Relaxed structures from a DFT study of the reaction SiH4* → SiH3* + H* on Mo(321) precovered with 6.3 I per nm²

They can include metastable forms and reference structures, such as a clean host or a free molecule. Learned potentials proposed many of the starting structures, and made any amorphous part.

A slab (I7Mo66), relaxed in rev-vdW-DF2 with the first 30 atoms held:
73
Lattice="9.9571 0 0 -1.9914 11.1768 0 0 0 25" pbc="T T F"
Mo 0 0 6
Mo 7.966 1.863 6
Mo 5.974 3.726 6
Mo 3.983 5.588 6
Mo 1.991 7.451 6
Mo 0 9.314 6
Mo 2.987 0.532 6.841
Mo 0.996 2.395 6.841
Mo 8.961 4.258 6.841
Mo 6.97 6.121 6.841
Mo 4.978 7.983 6.841
Mo 2.987 9.846 6.841
Mo 5.974 1.065 7.683
Mo 3.983 2.927 7.683
Mo 1.991 4.79 7.683
Mo 0 6.653 7.683
Mo 7.966 8.516 7.683
Mo 5.974 10.379 7.683
Mo 8.961 1.597 8.525
Mo 6.97 3.46 8.525
Mo 4.978 5.322 8.525
Mo 2.987 7.185 8.525
Mo 0.996 9.048 8.525
Mo -0.996 10.911 8.525
Mo 3.983 0.266 9.366
Mo 1.991 2.129 9.366
Mo 0 3.992 9.366
Mo 7.966 5.854 9.366
Mo 5.974 7.717 9.366
Mo 3.983 9.58 9.366
Mo 6.982 0.796 10.203
Mo 4.994 2.662 10.234
Mo 3.006 4.526 10.208
Mo 1.008 6.401 10.203
Mo -0.972 8.245 10.222
Mo 7.006 10.108 10.211
Mo 6.01 5.038 11.025
Mo 0.034 1.328 11.054
Mo 8.005 3.17 11.083
Mo 4.031 6.89 11.059
Mo 2.042 8.773 11.08
Mo 0.058 10.632 11.058
Mo 5 0.006 11.902
Mo 3.012 1.871 11.88
Mo 1.002 3.719 11.864
Mo -0.972 5.57 11.904
Mo 7.013 7.442 11.913
Mo 5.001 9.29 11.861
Mo 7.976 0.483 12.712
Mo 2.042 6.073 12.702
Mo 7.98 9.799 12.73
Mo 5.964 2.361 12.764
Mo 4.001 4.182 12.769
Mo 0.036 7.951 12.766
Mo 1.028 1.094 13.432
Mo 6.941 4.803 13.474
Mo 5.014 6.624 13.451
Mo 3.046 8.592 13.513
Mo 0.995 10.461 13.516
Mo 8.949 2.933 13.593
Mo -0.029 5.265 14.22
Mo 2.007 3.502 14.277
Mo 6.008 9.095 14.305
Mo 4.006 10.822 14.266
Mo 3.931 1.566 14.43
Mo 7.919 7.211 14.358
I 9.102 0.583 15.448
I 3.027 6.39 15.447
I 0.094 8.753 15.6
I 8.001 4.324 16.079
I 5.414 0.514 16.754
I 2.433 2.595 16.805
I 6.483 7.974 16.803
